Computed values

formula & space group & case & functional & relative energy taking the P-4m2 atomic ordering with 44% unlike-species pairs as zero [meV/atom] \\
\hline
In3P2As & P-4m2 & P-4m2 order with 22% unlike pairs & GFN1-xTB (tight binding) & 4.300 \\